Formula; Space group; System; Method; Remark; Smallest-magnitude principal value of the ¹⁹F hyperfine tensor [MHz]; Principal value of A(¹⁹F) with the second-largest magnitude [MHz]; Principal fluorine-19 hyperfine coupling of greatest magnitude [MHz]; Core contribution to the ¹⁹F Fermi-contact hyperfine coupling [MHz]
monoclinic HfO2; P21/c; Ba on Hf's site next to F on O's site, charge 0, spin 1/2, on the O site with 3 Hf at a mean 2.08 Å, about C1 symmetry, nucleus: F with 2 Hf at 2.06 to 2.19 Å and 1 Ba at 2.40 Å, part of the defect, 4.95 Å from the atom with the most spin; DFT-HSE06; "this charge is never the stable one; in a test radical the isotropic part was over 25% off the all-electron value"; -1.05; -1.37; 2.39; 0.02
IGZO; P2/m, no. 10; F–Li complex (F_i–Li_Zn), Ga and Zn ordered in rows, charge -1, spin 1/2, about C1 symmetry, nucleus: F with 1 Li at 1.80 Å, 1 Ga at 1.87 Å and 1 Zn at 2.13 Å, part of the defect, 2.19 Å from the atom with the most spin; DFT-HSE06; in a test radical the isotropic part was over 25% off the all-electron value; -11.2; -12.3; 383; -89.8